Formula & Space group & System & Method & Remark & Result \\
\hline
Sc3AlN4 & I4/mmm & -0.5% biaxial strain in the (001) plane & vdW-DF-cx & - & energy relative to the unstrained cell 0.845 meV/atom; mean in-plane stress, positive in tension -2.309 GPa \\
InRbS$_4$Y$_2$ & P$\bar{6}$m2 & biaxially strained by -2% in the (11$\bar{2}$0) plane & optB88-vdW & - & energy relative to the unstrained cell 6.437 meV/atom; mean in-plane stress, positive in tension -1.897 GPa \\
hexagonal barium nickelate & P6$_{3}$mc & +1.6% [1$\bar{1}$00] uniaxial strain & DFT-PBEsol & - & energy relative to the unstrained cell 1.375 meV/atom; uniaxial stress, positive in tension 2.093 GPa \\
wurtzite GaP & P63mc & +0.8% uniaxial strain along [11-20] & MS1 & doubtful: the cell isn't fully relaxed & energy relative to the unstrained cell 0.919 meV/atom; uniaxial stress, positive in tension 1.540 GPa \\